bare (-111) surface of monoclinic HfO2, surface O atom (bonded to 2 Hf, and to W of the adsorbate; 0.2 Å above the adsorbate-free surface's top heavy atom) beside the adsorbed product of the step WF6 → WF5* + F*, areal coverage of 0.76 per square nanometer
functional: r²SCAN+rVV10
remark: the product may have lower forms
shortest bond length O-Hf: 2.23 Å
longest bond length O-Hf: 2.33 Å
bond length O-W (to the adsorbate): 1.88 Å